Simulation summary

Calculations on an O vacancy near the interface of SiO2 on Si(110) (3.4 Å into the amorphous SiO2 from interface 2, at a site bonded to 2 Si) with HSE06 hybrid DFT (remark: one site in one model) yield a net spin magnetic moment in charge state 0 of 0.00 Bohr magnetons and a shortest Si···Si separation across the vacancy, charge state 0 of 2.41 Å. With HSE06 hybrid DFT, we obtain for a Ge dangling bond with two Ge back bonds and one O back bond near the Ge(001)/HfO2 interface after Cl addition (0.3 Å from the bottom HfO2/Ge(001) interface (interface 2), on the Ge side) (remark: one site in one model) a net spin magnetic moment in charge state 0 of 0.00 Bohr magnetons, a d_min of the Cl atom (bond to Ge, q = 0) of 2.11 Å and an IAO partial charge on Cl (charge state 0) of -0.16 e. Calculations on F substitutional at the Te site of freestanding single-layer 2H-WTe2 with HSE06 hybrid DFT (remark: such sites, shapes and spins missed their lab check) yield a net magnetic moment from spin at q = +1 of 0.0 Bohr magnetons, a distance from F to the nearest W atom, charge state q = +1 of 2.24 Å, a Bader charge of F for the defect in charge state +1 of -0.77 e, a net magnetic moment from spin at q = 0 of 1 Bohr magnetons, a distance from F to the nearest W atom, charge state q = 0 of 2.15 Å and a Bader charge of F for the defect in charge state 0 of -0.78 e. Calculations on a pristine freestanding hexagonal SiO2 bilayer with one O2 molecule on it (in its well within the opening) with rev-vdW-DF2 on r²SCAN+rVV10 geometries yield a net magnetic moment of 2 Bohr magnetons. With HSE06 hybrid DFT, we obtain for an O vacancy with 2 N in place of 2 O beside it near the interface of amorphous Al2O3 on amorphous InGaZnO4 (2.4 Å into the amorphous InGaZnO4 from interface 1) (remark: one site in one model; the defect moves or rebonds away from this site) a net spin magnetic moment in charge state +3 of 1 Bohr magnetons and a Hirshfeld spin moment of the N atom carrying the most spin, charge state +3 of 0.42 Bohr magnetons. Calculations on V_O–H complex near the a-SiO2/a-InGaZnO4 interface (3.3 angstroms inside the InGaZnO4 (amorphous) from interface 1) with HSE06 hybrid DFT (remark: one site in one model) yield a net spin magnetic moment in charge state +1 of 0.00 Bohr magnetons, a d_min of the H atom (bond to In, q = +1) of 1.765 Å and an IAO partial charge on H (charge state +1) of -0.23 e. With HSE06 hybrid DFT, we obtain for V_O–H complex near the a-HfO2/a-SiO2 interface (1.2 angstroms inside the HfO2 (amorphous) from interface 1) (remark: one site in one model; the passivant doesn't stay bonded at the defect) a net spin magnetic moment in charge state +2 of 1 Bohr magnetons, a d_min of the H atom (bond to O, q = +2) of 0.968 Å, an IAO partial charge on H (charge state +2) of 0.39 e and a Hirshfeld spin moment of the Hf atom carrying the most spin, charge state +2 of 0.37 Bohr magnetons. With HSE06 hybrid DFT, we obtain for a regular C-C bond with added 2 F near the interface of SiO2 on the polar faces of 4H-SiC (model 4) (1.1 Å into the 4H-SiC from interface 1, the Si face, (0001), of 4H-SiC against SiO2) (remark: one site in one model; the passivant doesn't stay bonded at the defect) a net spin magnetic moment in charge state -2 of 0.00 Bohr magnetons. Calculations on an additional molybdenum atom in an amorphous Si-rich SiN:H matrix with 13 atomic percent hydrogen (defect charge +1, ensemble average over cells) with r2SCAN meta-GGA (remark: the glass is a bond-switching model; an electronic state is unsure) yield a total magnetic moment at the transition state of migration of 3 Bohr magnetons, a nearest-neighbor distance of Mo at the transition state of migration of 2.04 Å and a strain energy of the glass at the transition state of migration of 1.05 eV. Calculations on interstitial H near the interface of amorphous HfO2 on monolayer WSe2 (0.4 Å into the monolayer WSe2 from interface 1, bonded to 1 O at charge +1, bonded to 1 Hf at charge -1) with HSE06+D3(BJ) (remark: one site in one model; its depth differs with its charge) yield a net spin magnetic moment in charge state -1 of 0.00 Bohr magnetons, a d_min of the H atom (bond to Hf, q = -1) of 1.869 Å and an IAO partial charge on H (charge state -1) of -0.34 e. Calculations on near-interface V_Ge in a SiO2/Si0.75Ge0.25(001) stack (Si0.75Ge0.25 strained to the Si lattice) (d_int = 6.3 Å in Si0.75Ge0.25 (interface #1), 1NN shell: 1 Ge, 3 Si) with HSE06 hybrid DFT (remark: one site in one model) yield a net spin magnetic moment in charge state 0 of 0.00 Bohr magnetons and a shortest Si···Si separation across the vacancy, charge state 0 of 2.86 Å. With HSE06 hybrid DFT, we obtain for V_O–N complex near the a-HfO2/a-InGa3Zn2O8 interface (0.2 angstroms inside the HfO2 (amorphous) from interface 1) (remark: one site in one model) a net spin magnetic moment in charge state -1 of 0.00 Bohr magnetons, a d_min of the N atom (bond to Zn, q = -1) of 1.917 Å and an IAO partial charge on N (charge state -1) of -1.14 e. Calculations on an adatom of H on free-standing monolayer WS2 (2H) under 2% biaxial compression with HSE06 hybrid DFT (remark: such sites, shapes and spins missed their lab check) yield a net magnetic moment from spin at q = +1 of 0.0 Bohr magnetons, a distance from H to the nearest S atom, charge state q = +1 of 1.35 Å, an out-of-plane height of H above the monolayer's outer atomic plane in the +1 charge state of 1.26 Å, a Bader charge of H for the defect in charge state +1 of 0.12 e, a net magnetic moment from spin at q = 0 of 1 Bohr magnetons and a distance from H to the nearest S atom, charge state q = 0 of 1.41 Å. With HSE06 hybrid DFT, we obtain for N vacancy close to the Al0.25Ga0.75N(0001)/Al2O3 interface (interface 1: Al2O3 on the (0001) Ga-terminated face of Al0.25Ga0.75N, site 1.5 Å into the Al0.25Ga0.75N, 1 Al + 3 Ga bonded) (remark: one site in one model; the defect moves or rebonds away from this site) a net spin magnetic moment in charge state +3 of 0.00 Bohr magnetons and a shortest Ga···Ga separation across the vacancy, charge state +3 of 2.93 Å. Calculations on an N vacancy near the interface, SiO2 on Si3N4 (layer: amorphous Si3N4, distance from interface 2: 5.0 Å, bonded atoms: 3 Si) with HSE06 hybrid DFT (remark: one site in one model) yield a net spin magnetic moment in charge state -3 of 0.00 Bohr magnetons and a shortest Si···Si separation across the vacancy, charge state -3 of 2.37 Å. Calculations on a defect-free freestanding 1H-WS2 monolayer with one N atom on it (TS geometry for crossing the membrane) with RPBE-D3(0) on r²SCAN+rVV10 geometries (remark: bonds of the sheet break open) yield a net magnetic moment of 1 Bohr magnetons.